Simulation summary

r2SCAN run on Nb4AlSiC2 in P-6m2, no. 187, germanium at the silicon position (GeSi), substitution level 1/4 finished: substitution energy = 0.1 eV
r2SCAN run on tetragonal barium molybdate(VI), tin at the molybdenum position (SnMo), substitution level 1/8 finished: substitution energy = 8.2 eV
MACE-MPA-0 (machine-learned potential) run on Ta4AuC2As in P-6m2, no. 187, antimony at the arsenic position (SbAs), substitution level 1/4 finished: substitution energy = 1.1 eV
r2SCAN run on BeAg2SnTe4 in I-42m, Pb substituting for Ag, 1 in 8 finished: substitution energy = 0.5 eV
r²SCAN+rVV10 run on NbCoAl5 in P4/mmm, Ir substituting for Co, 1 in 4 finished: substitution energy = -1.1 eV
HSE06 run on Ti2AlN in P63/mmc, F substituting for N, 1 in 8 finished: substitution energy = 1.4 eV
SOGGA11 run on Pb5S2SeTe2 in C2, no. 5, arsenic at the sulfur position (AsS) (site 1 of 2), substitution level 1/6 (remark: doubtful: it includes the strain energy of another functional's geometry) finished: substitution energy = 1.0 eV
HSE06 run on Pd5In intermetallic in R32, no. 155, zinc at the palladium position (ZnPd) (next to 2 In and 10 Pd), substitution level 1/20 (remark: doubtful: it includes the strain energy of another functional's geometry) finished: substitution energy = -1.1 eV
LDA run on M'-YTaO4 in P2/c, Rh substituting for Y, 1 in 4 (remark: doubtful: it includes the strain energy of another functional's geometry) finished: substitution energy = 9.3 eV
r2SCAN run on cubic La2O3 in Ia-3, Pb substituting for La (site 1 of 2), 1 in 16 (remark: doubtful: it includes the strain energy of another functional's geometry) finished: substitution energy = 7.3 eV
PBEsol run on ZrCrNi4 in F-43m, Nb substituting for Zr, 1 in 4 (remark: not the ground state) finished: substitution energy = 0.8 eV
r²SCAN+rVV10 run on niobium oxide (Nb4O5) in P42/nmc, no. 137, antimony at the niobium position (SbNb), substitution level 1/16 finished: substitution energy = 4.2 eV
LAK run on Pb8S3Se4Te in P4/mmm, Cl substituting for Se (site 2 of 2), 1 in 8 (remark: doubtful: it includes the strain energy of another functional's geometry) finished: substitution energy = -0.3 eV
r²SCAN+SOC run on Pt3Ag5 intermetallic in P4/mmm, no. 123, cadmium at the silver position (CdAg) (site 2 of 3), substitution level 1/20 (remark: doubtful: it includes the strain energy of another functional's geometry) finished: substitution energy = -0.6 eV
MACE-MPA-0 (machine-learned potential) run on Cd5Zn3Se6Te2 in R3m, no. 160, magnesium at the zinc position (MgZn) (site 1 of 3), substitution level 1/9 finished: substitution energy = -1.2 eV
PET-OMAD-S (machine-learned potential) run on Cu3BiSe4 in I-42m, Sn substituting for Bi, 1 in 4 finished: substitution energy = -0.7 eV